Simulation summary

We ran DFT-HSE06 on ZnBeO₂ (I4̄2d, tetragonal) and found that its ε_∞ is 3.41, its optical refractive index is 1.85, its birefringence Δn is 0.019, its reflectivity below the band gap is 0.088 and its electronic polarizability volume is 3.81 Å³ per formula unit.
We ran DFT-HSE06 on orthorhombic LaInO₃ (Pnma, orthorhombic) and found that its ε_∞ is 4.22, its optical refractive index is 2.05, its birefringence Δn is 0.032, its reflectivity below the band gap is 0.119 and its electronic polarizability volume is 8.70 Å³ per formula unit.
We ran DFT-HSE06 on Sc₃IrO₇ (C222₁, orthorhombic) and found that its ε_∞ is 5.59, its optical refractive index is 2.36, its birefringence Δn is 0.091, its reflectivity below the band gap is 0.165 and its electronic polarizability volume is 17.9 Å³ per formula unit.
We ran DFT-HSE06 on α-Cs2MoO4 (Pnma) and found that its ε_∞ is 2.67, its optical refractive index is 1.63, its birefringence Δn is 0.013, its reflectivity below the band gap is 0.058 and its electronic polarizability volume is 13.8 Å³ per formula unit.
We ran DFT-r2SCAN on Ca(AsF₆)F (P1̄, triclinic) and found that its ε_∞ is 2.10, its ionic dielectric constant is 3.76, its optical refractive index is 1.45, its birefringence Δn is 0.017, its reflectivity below the band gap is 0.034 and its electronic polarizability volume is 7.25 Å³ per formula unit.
We ran DFT-HSE06 on V(PO₄)F (P1̄, triclinic) and found that its ε_∞ is 3.69, its optical refractive index is 1.92, its birefringence Δn is 0.241, its reflectivity below the band gap is 0.100 and its electronic polarizability volume is 9.40 Å³ per formula unit.
We ran DFT-HSE06 on MnCrNbO₆ (P4₂nm, tetragonal) and found that its ε_∞ is 6.44, its optical refractive index is 2.54, its birefringence Δn is 0.186, its reflectivity below the band gap is 0.189 and its electronic polarizability volume is 14.3 Å³ per formula unit.
We ran DFT-r2SCAN on KB₃H₈ (Cmcm, orthorhombic) (remark: has imaginary modes) and found that its ε_∞ is 2.53, its optical refractive index is 1.59, its birefringence Δn is 0.082, its reflectivity below the band gap is 0.052, its electronic polarizability volume is 9.37 Å³ per formula unit and its largest ω_LO among the polar modes is 2571 cm-1.
When Mg₂NiNb₂O₈ (C2/c, monoclinic) is calculated with DFT-HSE06, the ε_∞ is 4.15, the optical refractive index is 2.04, the birefringence Δn is 0.077, the reflectivity below the band gap is 0.117 and the electronic polarizability volume is 17.4 Å³ per formula unit.
We ran DFT-HSE06 on HgCd₂S₃ (Cmc2₁, orthorhombic) and found that its ε_∞ is 5.76, its optical refractive index is 2.40, its birefringence Δn is 0.021, its reflectivity below the band gap is 0.170 and its electronic polarizability volume is 22.2 Å³ per formula unit.
When Bi₆TiV₂O₁₆ (C2, monoclinic) is calculated with DFT-HSE06, the ε_∞ is 5.11, the optical refractive index is 2.26, the birefringence Δn is 0.066, the reflectivity below the band gap is 0.149 and the electronic polarizability volume is 50.2 Å³ per formula unit.
When Ba2MnTe3 (Pnma) is calculated with DFT-HSE06, the ε_∞ is 6.07, the optical refractive index is 2.46, the birefringence Δn is 0.020, the reflectivity below the band gap is 0.179 and the electronic polarizability volume is 32.7 Å³ per formula unit.
When KCoO₂ (I4̄2d, tetragonal) is calculated with r²SCAN+U and HSE06, the ε_∞ is 4.41, the ionic dielectric constant is 19.0, the optical refractive index is 2.10, the birefringence Δn is 0.070, the reflectivity below the band gap is 0.126 and the electronic polarizability volume is 7.51 Å³ per formula unit.
When SrBi₂O₆ (P6₃/mcm, hexagonal) is calculated with DFT-HSE06, the ε_∞ is 3.77, the optical refractive index is 1.94, the birefringence Δn is 0.290, the reflectivity below the band gap is 0.102 and the electronic polarizability volume is 16.7 Å³ per formula unit.
When Sr₇Mn₄O₁₂ (P2₁/c, monoclinic) is calculated with r²SCAN+U and HSE06, the ε_∞ is 4.19, the ionic dielectric constant is 10.4, the optical refractive index is 2.05, the birefringence Δn is 0.121, the reflectivity below the band gap is 0.118 and the electronic polarizability volume is 41.3 Å³ per formula unit.
We ran DFT-HSE06 on Cs₂Hg₃Sn₂S₈ (P1̄, triclinic) and found that its ε_∞ is 4.85, its optical refractive index is 2.20, its birefringence Δn is 0.165, its reflectivity below the band gap is 0.141 and its electronic polarizability volume is 58.4 Å³ per formula unit.
We ran r²SCAN and r²SCAN+rVV10 on BaP₃ (P2₁/c, monoclinic) and found that its ε_∞ is 8.97, its ionic dielectric constant is 6.09, its optical refractive index is 3.00, its birefringence Δn is 0.392, its reflectivity below the band gap is 0.249 and its electronic polarizability volume is 17.3 Å³ per formula unit.
When IrBr3 (C2/m) is calculated with DFT-HSE06, the ε_∞ is 4.97, the optical refractive index is 2.23, the birefringence Δn is 0.359, the reflectivity below the band gap is 0.145 and the electronic polarizability volume is 14.2 Å³ per formula unit.
When SbB3O6 (C2) is calculated with DFT-HSE06, the ε_∞ is 3.16, the optical refractive index is 1.78, the birefringence Δn is 0.190, the reflectivity below the band gap is 0.078 and the electronic polarizability volume is 11.0 Å³ per formula unit.
When KLiMn2Si4O12 (C2/m) is calculated with r²SCAN+U and HSE06, the ε_∞ is 2.83, the ionic dielectric constant is 4.60, the optical refractive index is 1.68, the birefringence Δn is 0.151, the reflectivity below the band gap is 0.065 and the electronic polarizability volume is 21.4 Å³ per formula unit. As measured, it has a refractive index of 1.687 (norrishite 1M, single crystal, at 589 nm, middle principal value).
When BaCrF₅ (P2₁2₁2₁, orthorhombic) is calculated with r²SCAN+U and HSE06, the ε_∞ is 2.42, the ionic dielectric constant is 5.87, the optical refractive index is 1.56, the birefringence Δn is 0.029, the reflectivity below the band gap is 0.047 and the electronic polarizability volume is 7.51 Å³ per formula unit.
We ran DFT-HSE06 on K₄BeP₂ (R3̄m, rhombohedral) and found that its ε_∞ is 3.91, its optical refractive index is 1.98, its birefringence Δn is 0.178, its reflectivity below the band gap is 0.108 and its electronic polarizability volume is 26.0 Å³ per formula unit.
When Ag₂PdCl₄ (Cmce, orthorhombic) is calculated with DFT-HSE06, the ε_∞ is 4.02, the optical refractive index is 2.00, the birefringence Δn is 0.049, the reflectivity below the band gap is 0.112 and the electronic polarizability volume is 19.8 Å³ per formula unit.
When Sr₂Ag₂SeSF₂ (P4mm, tetragonal) is calculated with DFT-HSE06, the ε_∞ is 4.72, the optical refractive index is 2.17, the birefringence Δn is 0.233, the reflectivity below the band gap is 0.137 and the electronic polarizability volume is 20.6 Å³ per formula unit.
We ran DFT-HSE06 on CsDyZnTe3 (Cmcm) and found that its ε_∞ is 5.93, its optical refractive index is 2.44, its birefringence Δn is 0.388, its reflectivity below the band gap is 0.175 and its electronic polarizability volume is 31.5 Å³ per formula unit.
When Ca2V2O7 (P-1) is calculated with DFT-r2SCAN, the ε_∞ is 3.78, the ionic dielectric constant is 9.84, the optical refractive index is 1.94, the birefringence Δn is 0.192, the reflectivity below the band gap is 0.103 and the electronic polarizability volume is 16.6 Å³ per formula unit.
We ran DFT-HSE06 on LiCo(SO₄)F (P1̄, triclinic) and found that its ε_∞ is 2.55, its optical refractive index is 1.60, its birefringence Δn is 0.039, its reflectivity below the band gap is 0.053 and its electronic polarizability volume is 7.20 Å³ per formula unit.
When Ca₆Sn₂NF (Fm3̄m, cubic) is calculated with DFT-HSE06, the ε_∞ is 12.5, the optical refractive index is 3.53, the birefringence Δn is 0.000, the reflectivity below the band gap is 0.312 and the electronic polarizability volume is 44.3 Å³ per formula unit.
When Ge₃SeS₂ (P2₁/m, monoclinic) is calculated with DFT-HSE06, the ε_∞ is 12.0, the optical refractive index is 3.46, the birefringence Δn is 0.435, the reflectivity below the band gap is 0.304 and the electronic polarizability volume is 24.4 Å³ per formula unit.
When Te (R3̄, rhombohedral) is calculated with r²SCAN and r²SCAN+rVV10, the ε_∞ is 31.7, the ionic dielectric constant is 20.1, the optical refractive index is 5.63, the birefringence Δn is 2.229, the reflectivity below the band gap is 0.487 and the electronic polarizability volume is 7.53 Å³ per formula unit. Experiment gives Te (P3121) an electronic permittivity of 38 (along c, 298 K) and a size of the birefringence of 1.45 (single crystal). Experiment gives Te (trigonal, P3121) a refractive index of 4.8 (polycrystal, extrapolated to infinite wavelength).
When MgP2O6 (C2/c) is calculated with DFT-r2SCAN, the ε_∞ is 2.47, the ionic dielectric constant is 2.92, the optical refractive index is 1.57, the birefringence Δn is 0.038, the reflectivity below the band gap is 0.049 and the electronic polarizability volume is 8.31 Å³ per formula unit. When MgP2O6 (amorphous) is measured, the refractive index is 1.4974 (at 546.06 nm, melt-quenched glass).
We ran DFT-HSE06 on MgZn₇O₈ (P3m1, trigonal) and found that its ε_∞ is 3.61, its optical refractive index is 1.90, its birefringence Δn is 0.008, its reflectivity below the band gap is 0.096 and its electronic polarizability volume is 21.0 Å³ per formula unit.